Within r2SCAN meta-GGA, Ti6TaMoGe4 (titanium tantalum molybdenum germanide) (C2/m) is found to have a lowest Γ-point phonon frequency excluding acoustic modes (imaginary reported as negative) of 97.90 cm^-1.
Within MACE-MPA-0 (machine-learned potential), tetragonal Co<sub>5</sub>Al<sub>4</sub>Sn (P4/mmm, No. 123) is found to have a mean atomic volume of 12 Å³/atom.
Within HSE06 hybrid DFT, tetragonal Pb<sub>4</sub>PBiO (I4mm, No. 107) is found to have a formation enthalpy of -0.1 eV atom⁻¹.
LiZrIrSi (F-43m) was studied in PET-OMat-S (machine-learned potential), where its lowest Γ-point phonon frequency excluding acoustic modes (imaginary reported as negative) equals 185.2 cm^-1, its directionally averaged lattice thermal conductivity κ<sub>L</sub> at 300 K equals 8.973 W m-1 K-1 and its isotopically pure lattice thermal conductivity κ<sub>pure</sub> at 300 K, averaged over x, y and z equals 9.187 W m-1 K-1.
cubic ordered BaTe<sub>0.75</sub>S<sub>0.25</sub> (Pm-3m, No. 221) was studied in DFT (PBEsol), where its mean atomic volume equals 40 Å³/atom.
Within PBEsol+D3(BJ)-ATM, tetragonal Al<sub>2</sub>Te<sub>5</sub> (I4/m, No. 87) is found to have a static relative permittivity of 24.
Within DFT (PBEsol), Zr2ZnC (R-3m) is found to have an orientation-averaged ρλ product of 19.36 10⁻¹⁶ Ω m², a ρλ perpendicular to the c-axis of 15.86 10⁻¹⁶ Ω m², an out-of-plane (c-axis) ρλ product of 34.70 10⁻¹⁶ Ω m², a Voigt-Reuss-Hill Poisson ratio ν<sub>VRH</sub> of 0.218, a longitudinal sound speed in the polycrystalline material of 5.896 km s⁻¹ and an isotropic aggregate V<sub>S</sub> of 3.539 km s⁻¹.
Within DFT-LDA, trigonal InAl<sub>5</sub>AsSb<sub>5</sub> (P3m1, No. 156) is found to have a mean atomic volume of 28 Å³/atom.
Within r²SCAN-L, tetragonal AlPt (P4/mmm, No. 123) is found to have a density of electronic states g(E) within roughly 0.2 eV on either side of the Fermi level of 0.331 states/eV per atom.
monoclinic WO<sub>3</sub> (P2<sub>1</sub>/c, No. 14) was studied in DFT (PBEsol) (remark: without LO-TO splitting), where its highest optical phonon frequency at Γ equals 1064 cm^-1.
tetragonal InScCu<sub>2</sub>O<sub>2</sub>Te<sub>2</sub> (P4mm, No. 99) (at 15 GPa) was studied in LAK, where its density of electronic states g(E) within roughly 0.2 eV on either side of the Fermi level equals 0.190 states/eV per atom.
Within HSE06 hybrid DFT, monoclinic HfAg<sub>2</sub>In (P2/m, No. 10) is found to have a computed band-gap energy of 0.0 eV.